1. 2H-MoTe2 (space group P63/mmc) with Tc replacing 4.17% of the Mo atoms (5.4×10²⁰ cm⁻³), bulk, supercell with neutral dopants, fixed undoped r2SCAN+rVV10 lattice, Wyckoff site symmetry mm2, spin-orbit coupling omitted: r²SCAN on r²SCAN+rVV10 geometries (remark: not checked against measurements; another form is close in energy, and other methods may prefer it; other states lie between the host-like edges) calculated change in the band gap on doping (between the host-like band edges) -0.003 eV
2. InGaZnO4 (R3m) with Sb on 11.1% of the Zn sites (1.4×10²¹ cm⁻³), crystal with Ga and Zn in separate layers, periodic array of neutral dopants, at the undoped r2SCAN lattice, site symmetry m, no spin-orbit coupling: HSE06 on r²SCAN geometries (remark: this method missed its lab check; another form is close in energy, and other methods may prefer it) calculated change in the band gap on doping (between the host-like band edges) 0.485 eV
3. GaP (F-43m) at 6.25% Te occupancy of the P site (1.5×10²¹ Te atoms per cm³), periodic dopants in the neutral charge state, lattice vectors of the r2SCAN-relaxed undoped host, spin-orbit effects omitted: r2SCAN (remark: the same calculation in HSE06 missed its lab check) calculated change in the band gap on doping (between the host-like band edges) -0.100 eV
4. 2H-MoSe2 (space group P63/mmc) with Br replacing 1% of the Se atoms (3.2×10²⁰ cm⁻³), neutral dopants periodically arranged in the layered bulk, cell fixed to the undoped r2SCAN+rVV10 one, spin-orbit interaction omitted: r²SCAN on r²SCAN+rVV10 geometries (remark: the same calculation in HSE06 missed its lab check) calculated change in the band gap on doping (between the host-like band edges) -0.034 eV
5. cubic SrTiO3 (Pm-3m) doped with F on 4.17% of the O sites (2.1×10²¹ cm⁻³), periodic dopants in the neutral charge state, lattice vectors of the r2SCAN-relaxed undoped host, spin-orbit effects omitted: HSE06 on r²SCAN geometries (remark: this method missed its lab check; forms that distort the whole host were lower) calculated change in the band gap on doping (between the host-like band edges) 0.157 eV
6. HfS2 (P-3m1) with 1.04% of the S sites occupied by N (3.1×10²⁰ cm⁻³), neutral dopants periodically arranged in the layered bulk, cell fixed to the undoped r2SCAN+rVV10 one, spin-orbit interaction omitted: r²SCAN on r²SCAN+rVV10 geometries (remark: the same calculation in HSE06 missed its lab check) calculated change in the band gap on doping (between the host-like band edges) 0.016 eV
7. GaN (P63mc) at a doping level of 1.2×10²¹ cm⁻³ (2.78% substitution of N by Sb), periodic dopants in the neutral charge state, lattice vectors of the r2SCAN-relaxed undoped host, spin-orbit effects omitted: HSE06 on r²SCAN geometries (remark: this method missed its lab check; other states lie between the host-like edges) calculated change in the band gap on doping (between the host-like band edges) 0.192 eV
8. InGaZnO4 (R3m) with [Ta_Ga] = 4.9×10²⁰ cm⁻³ (4% of all Ga sites), gallium and zinc occupying different crystal layers, neutral dopant superlattice, r2SCAN cell parameters of the undoped host, SOC excluded: r2SCAN (remark: the same calculation in HSE06 missed its lab check) calculated change in the band gap on doping (between the host-like band edges) -0.008 eV
9. Al-site-doped AlAs (F-43m) with 3.4×10²⁰ Zn atoms per cm³ (1.56% of that sublattice), periodic dopants in the neutral charge state, lattice vectors of the r2SCAN-relaxed undoped host, spin-orbit effects omitted: TASK on r²SCAN geometries (remark: the same calculation in HSE06 missed its lab check) calculated change in the band gap on doping (between the host-like band edges) -0.057 eV
10. InAs (F-43m) with Sn on 3.12% of the As sites (5.6×10²⁰ cm⁻³), periodic array of neutral dopants, at the undoped r2SCAN+rVV10 lattice, no spin-orbit coupling: HSE06 on r²SCAN geometries (remark: this method missed its lab check) calculated change in the band gap on doping (between the host-like band edges) -0.120 eV
11. 2H-WS2 (P63/mmc) with Cl on 1% of the S sites (3.7×10²⁰ cm⁻³), bulk layered crystal, periodic array of neutral dopants, at the undoped r2SCAN+rVV10 lattice, site symmetry m, no spin-orbit coupling: r²SCAN on r²SCAN+rVV10 geometries (remark: not checked against measurements; another form is close in energy, and other methods may prefer it; other states lie between the host-like edges) calculated change in the band gap on doping (between the host-like band edges) -0.023 eV
12. In-site-doped In2O3 (Ia-3) with [B]/([B] + [In]) = 3.12% (9.5×10²⁰ cm⁻³), ordered neutral dopants, site CN = 6 (O neighbors), undoped-host lattice (r2SCAN), site sym. 1, w/o SOC: HSE06 on r²SCAN geometries (remark: this method missed its lab check; another form is close in energy, and other methods may prefer it; other states lie between the host-like edges) calculated change in the band gap on doping (between the host-like band edges) -0.002 eV
13. As-site-doped GaAs (F-43m) with 6.9×10²⁰ P atoms per cm³ (3.12% of that sublattice), periodic dopants in the neutral charge state, lattice vectors of the r2SCAN-relaxed undoped host, spin-orbit effects omitted: TASK on r²SCAN geometries (remark: the same calculation in HSE06 missed its lab check) calculated change in the band gap on doping (between the host-like band edges) 0.007 eV
14. BAs (F-43m) with Se on 3.12% of the As sites (1.1×10²¹ cm⁻³), periodic array of neutral dopants, at the undoped r2SCAN lattice, no spin-orbit coupling: r2SCAN (remark: the same calculation in HSE06 missed its lab check) calculated change in the band gap on doping (between the host-like band edges) -0.022 eV
15. GaN:Sb (P6_3mc, N_Sb = 6.1×10²⁰ cm⁻³, substitutional on 1.39% of the N sublattice), periodic dopants in the neutral charge state, lattice vectors of the r2SCAN-relaxed undoped host, spin-orbit effects omitted: TASK on r²SCAN geometries (remark: the same calculation in HSE06 missed its lab check; other states lie between the host-like edges) calculated change in the band gap on doping (between the host-like band edges) 0.127 eV
16. diamond (Fd-3m) with As on 0.781% of the C sites (1.4×10²¹ cm⁻³), periodic array of neutral dopants, at the undoped r2SCAN lattice, no spin-orbit coupling: HSE06 on r²SCAN geometries (remark: this method missed its lab check) calculated change in the band gap on doping (between the host-like band edges) -0.173 eV
17. MgZnO2 (Pmc21) with H on 3.12% of the O sites (1.3×10²¹ cm⁻³), ordered alloy, periodic array of neutral dopants, site beside 2 Mg and 2 Zn, at the undoped r2SCAN lattice, site symmetry m, no spin-orbit coupling: r2SCAN (remark: the same calculation in HSE06 missed its lab check; another form is close in energy, and other methods may prefer it) calculated change in the band gap on doping (between the host-like band edges) 0.228 eV
18. 2H-MoTe2 (space group P63/mmc) with Se replacing 1% of the Te atoms (2.6×10²⁰ cm⁻³), neutral dopants periodically arranged in the layered bulk, cell fixed to the undoped r2SCAN+rVV10 one, spin-orbit interaction omitted: r²SCAN on r²SCAN+rVV10 geometries (remark: the same calculation in HSE06 missed its lab check) calculated change in the band gap on doping (between the host-like band edges) 0.001 eV
19. Fd-3m diamond containing 2.8×10²¹ cm⁻³ of substitutional Ge (1.56% of all C sites), periodic dopants in the neutral charge state, lattice vectors of the r2SCAN-relaxed undoped host, spin-orbit effects omitted: TASK on r²SCAN geometries (remark: the same calculation in HSE06 missed its lab check) calculated change in the band gap on doping (between the host-like band edges) -0.219 eV
20. Al-site-doped AlAs (F-43m) with 6.8×10²⁰ Mg atoms per cm³ (3.12% of that sublattice), periodic dopants in the neutral charge state, lattice vectors of the r2SCAN-relaxed undoped host, spin-orbit effects omitted: r2SCAN (remark: the same calculation in HSE06 missed its lab check) calculated change in the band gap on doping (between the host-like band edges) -0.024 eV
21. cubic BN (F-43m) doped with Si on 6.25% of the B sites (5.3×10²¹ cm⁻³), periodic dopants in the neutral charge state, lattice vectors of the r2SCAN-relaxed undoped host, spin-orbit effects omitted: r2SCAN (remark: the same calculation in HSE06 missed its lab check) calculated change in the band gap on doping (between the host-like band edges) -0.305 eV
22. 2H-MoSe2 (space group P63/mmc) with Te replacing 1% of the Se atoms (3.2×10²⁰ cm⁻³), neutral dopants periodically arranged in the layered bulk, cell fixed to the undoped r2SCAN+rVV10 one, spin-orbit interaction omitted: LAK on r²SCAN+rVV10 geometries (remark: the same calculation in HSE06 missed its lab check) calculated change in the band gap on doping (between the host-like band edges) -0.007 eV
23. cubic SrTiO3 (Pm-3m) with H on 4.17% of the O sites (2.1×10²¹ cm⁻³), periodic array of neutral dopants, at the undoped r2SCAN lattice, no spin-orbit coupling: HSE06 on r²SCAN geometries (remark: this method missed its lab check) calculated change in the band gap on doping (between the host-like band edges) 0.221 eV
24. InAs (F-43m) with Sb on 6.25% of the As sites (1.1×10²¹ cm⁻³), periodic array of neutral dopants, at the undoped r2SCAN+rVV10 lattice, no spin-orbit coupling: LAK on r²SCAN geometries (remark: the same calculation in HSE06 missed its lab check) calculated change in the band gap on doping (between the host-like band edges) 0.018 eV
25. 2H-MoTe2 (space group P63/mmc) with Sb replacing 1% of the Te atoms (2.6×10²⁰ cm⁻³), neutral dopants periodically arranged in the layered bulk, cell fixed to the undoped r2SCAN+rVV10 one, spin-orbit interaction omitted: TASK on r²SCAN+rVV10 geometries (remark: the same calculation in HSE06 missed its lab check) calculated change in the band gap on doping (between the host-like band edges) -0.027 eV
26. Te-site-doped ZnTe (F-43m) with 2.8×10²⁰ P atoms per cm³ (1.56% of that sublattice), ordered neutral dopants, r2SCAN+rVV10 lattice parameters of the pristine host, spin-orbit coupling neglected: r2SCAN (remark: the same calculation in HSE06 missed its lab check) calculated change in the band gap on doping (between the host-like band edges) -0.022 eV
27. crystalline InAlP2 (P-4m2) with 6.8×10²⁰ cm⁻³ of Si impurities at 6.25% Al-site occupancy, neutral dopants arranged periodically in an ordered alloy, fixed undoped r2SCAN cell, without spin-orbit interaction: LAK on r²SCAN geometries (remark: the same calculation in HSE06 missed its lab check) calculated change in the band gap on doping (between the host-like band edges) -0.021 eV
28. InP (F-43m) at 6.25% Hg occupancy of the In site (1.2×10²¹ Hg atoms per cm³), ordered neutral dopants, r2SCAN+rVV10 lattice parameters of the pristine host, spin-orbit coupling neglected: TASK on r²SCAN geometries (remark: the same calculation in HSE06 missed its lab check) calculated change in the band gap on doping (between the host-like band edges) -0.151 eV
29. Zn2SnO4 (P4122) with Cl at 3.1×10²¹ cm⁻³ on 6.25% of O sites, periodic array of neutral dopants, site beside 3 Zn and 1 Sn, at the undoped r2SCAN lattice, no spin-orbit coupling: TASK on r²SCAN geometries (remark: the same calculation in HSE06 missed its lab check) calculated change in the band gap on doping (between the host-like band edges) -0.043 eV
30. 2H-WSe2 (P63/mmc) with P on 1% of the Se sites (3.2×10²⁰ cm⁻³), bulk layered crystal, periodic array of neutral dopants, at the undoped r2SCAN+rVV10 lattice, no spin-orbit coupling: LAK on r²SCAN+rVV10 geometries (remark: the same calculation in HSE06 missed its lab check) calculated change in the band gap on doping (between the host-like band edges) -0.050 eV
31. P-site-doped InP (F-43m) with 6.1×10²⁰ N atoms per cm³ (3.12% of that sublattice), ordered neutral dopants, r2SCAN+rVV10 lattice parameters of the pristine host, spin-orbit coupling neglected: TASK on r²SCAN geometries (remark: the same calculation in HSE06 missed its lab check) calculated change in the band gap on doping (between the host-like band edges) -0.496 eV
32. O-site-doped In2O3 (Ia-3) with [I]/([I] + [O]) = 1.04% (4.8×10²⁰ cm⁻³), periodic dopants in the neutral charge state, lattice vectors of the r2SCAN-relaxed undoped host, spin-orbit effects omitted: LAK on r²SCAN geometries (remark: the same calculation in HSE06 missed its lab check) calculated change in the band gap on doping (between the host-like band edges) 0.035 eV